First-principles data

Compound, Symmetry, Functional, Result
B8Mg3Sc, "P6/mmm, #191", DFT-PBEsol, elastic tensor component C44 92.90 GPa; ω_max(Γ) of the simulation cell 806.8 1/cm; mixing energy relative to MgB2 and ScB2 in the P6/mmm structure -10.17 meV per atom; Poisson's ratio (Voigt–Reuss–Hill average) 0.161; longitudinal sound speed in the polycrystalline material 11.00 km/s; polycrystalline shear wave velocity 6.988 km/s
CuS, "P6_3/mmc, #194", DFT (r2SCAN), "DOS within ~0.2 eV of EF 0.692 states/eV per atom; mean magnitude of the group velocity on the Fermi surface 4.689 10⁵ m/s; ħω_p (directional average) 5.740 eV; bare in-plane plasma frequency ωp,ab 4.788 eV; unscreened plasma frequency along c 7.281 eV; bulk resistivity × MFP, directional mean 7.889 10⁻¹⁶ Ω m²"